- CaLa3In12 [P4/mmm, no. 123], neutral In antisite on the La site (site 2 of 2), 32-atom host supercell, chemical potentials taken from the elemental phases: PET-OMAD-S (machine-learned potential) formation energy 2.1 eV